DFT results

We ran HSE06 ΔSCF on r2SCAN+rVV10 geometries on a C atom (in C7H12HfNO; bonded to 3 H and N; one of 2 alike) of the adsorbed product of the step O-Hf(C5H5)(NMe2)2* + H2O → O-Hf(C5H5)(NMe2)(OH)* + HNMe2 (earlier: HfCp(NMe2)3 binds at O-H and loses NMe2 as HNMe2) on (1̄11)-oriented monoclinic HfO₂ after surface hydroxylation (2.3 × 10¹⁴ terminal and 2.3 × 10¹⁴ bridging OH groups/cm²) (coverage 0.76 per nm²) (remark: not checked against measurements; the product may have lower forms) and found that its core-level C 1s binding-energy shift (relative to C bonded to 3 H and N in gaseous HfCp(NMe2)3) is -0.57 eV.
When a C atom (in CH3; bonded to 3 H, and to 3 Rh of the surface; one of 2 alike) of reacted InMe3 (split into CH3In (on Rh) and 2 × CH3 (on Rh)) on pristine rhodium (111) substrate (coverage 1.01 per nm²) is calculated with r2SCAN ΔSCF on r2SCAN+rVV10 geometries (remark: not checked against measurements; other products may be lower), the core-level C 1s binding-energy shift (relative to C bonded to 3 H and In in gaseous InMe3, after adding the adsorbate-free surface's work function) is -0.13 eV, the initial-state part of the C 1s shift (relative to C bonded to 3 H and In in gaseous InMe3, after adding the adsorbate-free surface's work function) is 2.78 eV and the final-state (screening) part of the C 1s shift (relative to C bonded to 3 H and In in gaseous InMe3, after adding the adsorbate-free surface's work function) is -2.91 eV.
When a C atom (in C6H6N; bonded to N and 2 C, and to Mo of the surface) of the adsorbed product of the step aniline → NHPh* + H* (aniline dissociates at a bond to H) on pristine molybdenum (110) substrate (coverage 0.89 per nm²) is calculated with PBEsol ΔSCF on r2SCAN+rVV10 geometries (remark: not checked against measurements; the product may have lower forms), the core-level C 1s binding-energy shift (relative to C bonded to N and 2 C in gaseous aniline, after adding the adsorbate-free surface's work function) is -1.34 eV.
When C on Al's site next to C on Al's site in α-Al2O3 (R-3c) (charge -2, atom: C with 1 C at 1.31 Å and 2 O at 1.32 to 1.42 Å, part of the defect) is calculated with PBEsol ΔSCF on r2SCAN geometries (remark: such values missed their lab check; less sure, as charge may have moved towards the hole), the core-level C 1s binding-energy shift (relative to C on Al's site at charge +1) is -5.25 eV.
When a C atom (in C2H5; bonded to 2 H and C, and to Si of the surface) of reacted AlEt3 (split into C4H10Al (on O) and C2H5 (on Si)) on dehydrated a-SiO₂ (strained, exposed Si sites, 1.4 free OH nm⁻²) (coverage 0.69 per nm²) is calculated with PBEsol ΔSCF on r2SCAN+rVV10 geometries (remark: not checked against measurements; one small patch, and a learned potential made the glass; the surface is metastable, as it has a lower form; other products may be lower), the core-level C 1s binding-energy shift (relative to C bonded to 2 H, C and Al in gaseous AlEt3) is 0.86 eV.
We ran PBEsol ΔSCF on r2SCAN+rVV10 geometries on a C atom (in C2H5; bonded to 3 H and C; one of 2 alike) of reacted GaEt3 (split into C2H5Ga (on Ru) and 2 × C2H5 (on Ru)) on pristine ruthenium (0001) substrate (coverage 0.99 per nm²) (remark: not checked against measurements; other products may be lower) and found that its core-level C 1s binding-energy shift (relative to C bonded to 3 H and C in gaseous GaEt3, after adding the adsorbate-free surface's work function) is -0.54 eV.
When a C atom (in C4F5; bonded to 2 C, and to Ti of the surface) of reacted hexafluorobutadiene (split into C4F5 (on Ti) and F (on Ti)) on bare TiN(100) (coverage 0.86 per nm²) is calculated with RPBE ΔSCF on r2SCAN+rVV10 geometries (remark: not checked against measurements; other products may be lower), the core-level C 1s binding-energy shift (relative to C bonded to 2 C and F in gaseous C4F6, after adding the adsorbate-free surface's work function) is -7.17 eV.
When tantalum substituting for silicon (TaSi) in 4H-SiC (4H polytype, charge +1, on the Si site with 4 C at 1.88 to 1.89 Å, atom: C with 3 Si at 1.88 to 1.89 Å and 1 Ta at 2.02 Å, 2.0 Å from the defect) is calculated with HSE06 ΔSCF on r2SCAN geometries (remark: such values missed their lab check), the core-level C 1s binding-energy shift (relative to the same site in the perfect crystal) is 0.32 eV and the core-level C 1s binding-energy shift (relative to the mean over C's sites in the perfect crystal) is 0.29 eV.
We ran r2SCAN ΔSCF on r2SCAN+rVV10 geometries on a C atom (in C2H3O2; bonded to 3 H and C) of reacted acetic acid (split into C2H3O2 (on Zn) and H (on O)) on hydroxylated w-ZnO(0001) with a bridging OH coverage of 5.6 nm⁻² (coverage 0.92 per nm²) (remark: not checked against measurements; the slab has an unscreened polarization field; other products may be lower) and found that its core-level C 1s binding-energy shift (relative to C bonded to 3 H and C in gaseous AcOH) is -2.54 eV, its initial-state part of the C 1s shift (relative to C bonded to 3 H and C in gaseous AcOH) is -1.27 eV and its final-state (screening) part of the C 1s shift (relative to C bonded to 3 H and C in gaseous AcOH) is -1.27 eV.
When a C atom (bonded to H, 2 C and Pt) of intact adsorbed Pt(MeCp)Me3 on pristine iridium (111) substrate (coverage 0.98 per nm²) is calculated with r2SCAN ΔSCF on r2SCAN+rVV10 geometries (remark: not checked against measurements), the core-level C 1s binding-energy shift (relative to C bonded to H, 2 C and Pt in gaseous Pt(MeCp)Me3, 1.43, 1.43 and 2.33 Å from its heavy neighbours, after adding the adsorbate-free surface's work function) is -0.40 eV, the initial-state part of the C 1s shift (relative to C bonded to H, 2 C and Pt in gaseous Pt(MeCp)Me3, 1.43, 1.43 and 2.33 Å from its heavy neighbours, after adding the adsorbate-free surface's work function) is 1.88 eV and the final-state (screening) part of the C 1s shift (relative to C bonded to H, 2 C and Pt in gaseous Pt(MeCp)Me3, 1.43, 1.43 and 2.33 Å from its heavy neighbours, after adding the adsorbate-free surface's work function) is -2.28 eV.
We ran RPBE ΔSCF on r2SCAN+rVV10 geometries on a C atom (bonded to H, C and N; one of 2 alike) of intact adsorbed 1,3-dimethylimidazol-2-ylidene on pristine copper (111) substrate (coverage 1.14 per nm²) (remark: not checked against measurements; the hole is probably overscreened in this small cell; a charge-transfer final state, so the main line may lie higher) and found that its core-level C 1s binding-energy shift (relative to C bonded to H, C and N in gaseous IMe, after adding the adsorbate-free surface's work function) is -0.09 eV.
When a C atom (bonded to 2 F, and to O and Ga of the surface) of intact adsorbed CF2 on pristine am-InGaZnO₄ surface (coverage 0.86 per nm²) is calculated with r2SCAN ΔSCF on r2SCAN+rVV10 geometries (remark: not checked against measurements; one small patch, and a learned potential made the glass; at best metastable, as a reacted form is lower; a bond of the surface opens), the core-level C 1s binding-energy shift (relative to C bonded to 2 F in gaseous CF2) is -3.26 eV, the initial-state part of the C 1s shift (relative to C bonded to 2 F in gaseous CF2) is 0.05 eV and the final-state (screening) part of the C 1s shift (relative to C bonded to 2 F in gaseous CF2) is -3.31 eV.
When C on Ge's site next to interstitial F in diamond-cubic Ge (Fd-3m) (at the measured lattice, charge -1, atom: C with 4 Ge at 2.08 to 2.13 Å and 1 F at 2.67 Å, part of the defect) is calculated with r2SCAN ΔSCF (remark: such values missed their lab check; one k-point can split like atoms by about 0.3 eV), the core-level C 1s binding-energy shift (relative to C on Ge's site at charge 0) is -0.42 eV, the initial-state part of the C 1s shift (relative to C on Ge's site at charge 0) is -0.44 eV and the final-state (screening) part of the C 1s shift (relative to C on Ge's site at charge 0) is 0.02 eV.
When a C atom (in C4H10Al; bonded to 3 H and C; one of 2 alike) of reacted AlEt3 (split into C4H10Al (on Ge) and C2H5 (on Si)) on bare Si0.5Ge0.5(100), with buckled dimers (p(2×2)) (coverage 0.82 per nm²) is calculated with PBEsol ΔSCF on r2SCAN+rVV10 geometries (remark: not checked against measurements; one random arrangement of the alloy; other products may be lower), the core-level C 1s binding-energy shift (relative to C bonded to 3 H and C in gaseous AlEt3) is -1.03 eV.
When a C atom (bonded to 3 H and C; one of 2 alike) of intact adsorbed AlMe2(OiPr) on bare Si(100) slab with p(2×2) dimer buckling (coverage 0.85 per nm²) is calculated with HSE06 ΔSCF on r2SCAN+rVV10 geometries (remark: not checked against measurements; at best metastable, as a reacted form is lower), the core-level C 1s binding-energy shift (relative to C bonded to 3 H and C in gaseous AlMe2(OiPr)) is -0.54 eV.
When a C atom (in C8H13Pt; bonded to 3 H and Pt; C-Pt 2.06 Å) of reacted Pt(MeCp)Me3 (split into C8H13Pt (on Si) and CH3 (on Si)) on bare NiSi (010) substrate (Pnma axes, b < a, c) (coverage 0.89 per nm²) is calculated with PBEsol ΔSCF on r2SCAN+rVV10 geometries (remark: not checked against measurements; the thin slab distorts; the surface is metastable, as it has a lower form; other products may be lower), the core-level C 1s binding-energy shift (relative to C bonded to 3 H and Pt in gaseous Pt(MeCp)Me3, after adding the adsorbate-free surface's work function) is -0.53 eV.
When a C atom (bonded to 3 H and O) of intact adsorbed SiMe3(OMe) on clean Si-Co-Si trilayer-terminated CoSi₂(111) (coverage 0.91 per nm²) is calculated with r2SCAN ΔSCF on r2SCAN+rVV10 geometries (remark: not checked against measurements), the core-level C 1s binding-energy shift (relative to C bonded to 3 H and O in gaseous SiMe3(OMe), after adding the adsorbate-free surface's work function) is -0.48 eV, the initial-state part of the C 1s shift (relative to C bonded to 3 H and O in gaseous SiMe3(OMe), after adding the adsorbate-free surface's work function) is 1.87 eV and the final-state (screening) part of the C 1s shift (relative to C bonded to 3 H and O in gaseous SiMe3(OMe), after adding the adsorbate-free surface's work function) is -2.35 eV.
When a C atom (in CF2; bonded to 2 F, and to Ni of the surface) of reacted CF3 (split into CF2 (on Ni) and F (on Al)) on bare NiAl(110) (coverage 1.08 per nm²) is calculated with PBEsol ΔSCF on r2SCAN+rVV10 geometries (remark: not checked against measurements; other products may be lower), the core-level C 1s binding-energy shift (relative to C bonded to 4 H in gaseous CH4, after adding the adsorbate-free surface's work function) is 1.33 eV.
We ran PBEsol ΔSCF on r2SCAN+rVV10 geometries on a C atom (in C9H17N2Zr; bonded to 3 H and N; one of 4 alike) of the adsorbed product of the step O-H* + ZrCp(NMe2)3 → O-Zr(C5H5)(NMe2)2* + HNMe2 on hydroxylated (1̄11) face of monoclinic-phase ZrO₂ bearing 4.5 bridging OH groups per square nanometer (coverage 0.75 per nm²) (remark: not checked against measurements; the product may have lower forms) and found that its core-level C 1s binding-energy shift (relative to C bonded to 3 H and N in gaseous ZrCp(NMe2)3) is -0.90 eV.
When a C atom (bonded to 3 Si at 1.79 to 1.80 Å; 0.0 Å from the defect's centre; 0.7 Å into the 4H-SiC from the interface) at a C dangling bond (backed by three Si) (charge -1; 0.7 Å into the 4H-SiC from the interface) in a stack of (112̄0) 4H-SiC with a nitrided SiO₂ dielectric is calculated with r2SCAN ΔSCF on HSE06 geometries (remark: atoms' shifts narrowly missed their lab check; one small model of the interface), the core-level C 1s binding-energy shift (relative to the same atom without the defect) is -2.50 eV.
When the carbon–vacancy complex (CN–VN) in beta-Si₃N₄ (charge 0, on the N site with 3 Si at 1.73 Å and the N site with 3 Si at 1.73 to 1.74 Å, atom: C with 3 Si at 1.68 to 1.77 Å, part of the defect) is calculated with PBEsol ΔSCF on r2SCAN geometries (remark: such values missed their lab check), the core-level C 1s binding-energy shift (relative to C on Si's site at charge 0) is -7.21 eV.
When a C atom (in C6H19N2Si, which has no bond to the surface; bonded to 3 H and N; C-N 1.49 Å; one of 3 alike) of reacted SiMe2(NMe2)2 (turned into C6H19N2Si (with H from the slab, with no bond to the surface)) on hydroxylated (001) surface of anatase TiO₂ with 4.7 terminal OH groups per nm² (coverage 0.78 per nm²) is calculated with PBEsol ΔSCF on r2SCAN+rVV10 geometries (remark: not checked against measurements; the real surface's full reconstruction is left out; other products may be lower), the core-level C 1s binding-energy shift (relative to C bonded to 3 H and N in gaseous SiMe2(NMe2)2) is 0.89 eV.